First-principles data

crystal, space group, case, theory, remark, result
RuPt3, P4/nmm, -, HSE, -, theoretical band gap 0.00 eV
Ge7C, No. 215, -0.8% (111) biaxial strain, r²SCAN, -, "near-Fermi-level density of states (DOS, window half-width ≈ 0.2 eV) 0.066 states/eV per atom; strain energy 1.777 meV per atom; direction-averaged in-plane stress σip (positive for tension) -1.710 GPa"
C6H8P2, No. 14, -, DFT-LDA, doubtful, hole effective mass (harmonic mean over directions) 0.556 m₀
hafnium molybdate, No. 164, -, PET-OMAD-S+D3(BJ) (machine-learned potential), -, atomic volume 15.7 Å³ per atom
Cu7Si2, No. 164, -, r²SCAN, -, formation energy -0.02 eV atom⁻¹
Ga2TeSe2, No. 1, -, r²SCAN, -, electron effective mass m* 0.18 m₀
GaTa2Cl6, No. 12, lattice parameters set to V2GaCl6 values, r2SCAN+rVV10, -, "mean NN distance 2.544 Å; ⟨dNN⟩ (Ta site, 6-fold coordination) 2.517 Å"
chromium monoarsenide, No. 109, -, r²SCAN, doubtful: two programs disagree under PBEsol, optical constant k at λ = 589 nm 2.151
In3Ca, No. 221, -, DFT-LDA, -, lowest optical phonon frequency at Γ (imaginary shown as negative) 78.44 cm^-1
AlIn3N3Sb, No. 6, -, HSE, -, "near-Fermi-level density of states (DOS, window half-width ≈ 0.2 eV) 0.120 states/eV per atom"
BaAl2GeO6, R-3, -, SevenNet-l3i5 (machine-learned potential), -, atomic volume 13.7 Å³ per atom
Sn2CuAg2Pt, No. 71, -, SevenNet-l3i5 (machine-learned potential), without LO-TO splitting, highest Γ-point phonon frequency 159 cm^-1